Simulation summary

Calculations on the splitting of surface-bound CH3CH2OH into surface-bound CH3CHOH and H on the iridium (111) surface already carrying 1.9 cyclopentadienyl ligands per square nanometer (periodic surface cell of 1.61 square nanometres) with harmonic transition-state theory on r2SCAN+rVV10//rev-vdW-DF2 (remark: the same calculation in rev-vdW-DF2 missed its lab check on clean surfaces' barriers; the layer has a lower arrangement that the search missed; any barrier to entering the layer is left out) yield a log10 of the probability of reaction per impinging gas molecule at 300 °C, provided the layer does not block it of -1.6.
Calculations on (CH3)3CNH2* → CH3C(CH2)(CH3)NH2* + H* on EtCp-precovered Mo(110) (2.3 EtCp/nm²) (periodic surface cell of 1.75 square nanometres) with harmonic transition-state theory on RPBE//rev-vdW-DF2 (remark: any barrier to entering the layer is left out; may be too fast, as any rise to the separated fragments isn't counted) yield a log10 of the probability of reaction per impinging gas molecule at 300 °C, provided the layer does not block it of -20.0.
Calculations on the reaction N2H4* → 2 NH2* on Ru(0001) precovered with 1.3 dmbd per nm² (1.59 nm² cell, dmbd: 2,3-dimethylbutadiene) with harmonic transition-state theory on RPBE//rev-vdW-DF2 (remark: any barrier to entering the layer is left out) yield a log10 of the probability of reaction per impinging gas molecule at 300 °C, provided the layer does not block it of -3.1.
With harmonic transition-state theory on RPBE//rev-vdW-DF2, we obtain for dissociation of adsorbed WCl5 into WCl4* and Cl* on Si-terminated WSi2(112) (tetragonal phase) bearing 4.8 CH3 per nm² (periodic surface cell of 1.24 square nanometres) (remark: the surface itself rearranges; the layer rearranges into a higher form than its reference, and a lower one may exist; getting through the layer probably has a higher barrier; may be too fast, as any rise to the separated fragments isn't counted) a log10 of the probability of reaction per impinging gas molecule at 300 °C, provided the layer does not block it of -27.7.
With harmonic transition-state theory on r2SCAN+rVV10//rev-vdW-DF2, we obtain for the reaction HI* → H* + I* on Rh(111) precovered with 1.9 acac per nm² (1.57 nm² cell, acac: acetylacetonate) (remark: the same calculation in rev-vdW-DF2 missed its lab check on clean surfaces' barriers; any barrier to entering the layer is left out; the saddle is mainly another motion than the bond's breaking; the slab's lower magnetic state isn't used) a log10 of the probability of reaction per impinging gas molecule at 300 °C, provided the layer does not block it of 0.0.
With harmonic transition-state theory on RPBE//rev-vdW-DF2, we obtain for the reaction Ru(Me-amd)2(CO)2* → Ru(Me-amd)2(CO)* + CO* on Al-terminated RuAl(100) precovered with 1.9 Me-amd per nm² (1.61 nm² cell, Me-amd: N,N'-dimethylacetamidinate) (remark: any barrier to entering the layer is left out; DFT didn't follow the whole path; may be too fast, as any rise to the separated fragments isn't counted) a log10 of the probability of reaction per impinging gas molecule at 300 °C, provided the layer does not block it of -32.6.
With harmonic transition-state theory on RPBE//rev-vdW-DF2, we obtain for the decomposition of surface-bound SiH2Cl2 to surface-bound SiH2Cl and Cl on Si-terminated CoSi2(111) bearing a Cp precoverage of 4.0 per nm² (periodic surface cell of 1.49 square nanometres) (remark: the layer has a lower arrangement that the search missed; the barrier may be too low, as DFT didn't follow the whole path) a log10 of the probability of reaction per impinging gas molecule at 300 °C, provided the layer does not block it of -24.6.
With harmonic transition-state theory on RPBE//rev-vdW-DF2, we obtain for the reaction Ti(N(CH3)2)2Cl2* → Ti(CH3NCH2)(N(CH3)2)Cl2* + H* on Al-terminated Al3Ti(110) precovered with 7.1 CH3 per nm² (1.4 nm² cell) (remark: the layer has a lower arrangement that the search missed; the program warned about an electronic state; the search may have missed a lower arrangement of the layer; the layer is metastable; may be too fast, as any rise to the separated fragments isn't counted) a log10 of the probability of reaction per impinging gas molecule at 300 °C, provided the layer does not block it of -33.8.